| formula | symmetry | method | conduction-band effective mass [m_e] |
|---|---|---|---|
| Li2TaNbO6 | P4/m | mBJ | 0.61 |